Simulation summary

Q: What does r2SCAN+rVV10 give for the band of the torsion of OH bonded to Si (mixed with the skeletal bend at C bonded to three C and Ru; one mode per cell) at the reacting site after the step O-H* + Ru(EtCp)(dmpd) → O-Ru(dmpd)* + EtCpH (dmpd = 2,4-dimethylpentadienyl) on α-cristobalite SiO2(101) slab bearing 4.9 single silanols (≡Si-OH) per square nanometer of surface (supercell cross-section 1.6 nm²) (remark: the product may have lower forms; less sure, as it couples to atoms that were held)?
A: The relative contribution of the named vibration to the band is 38 %.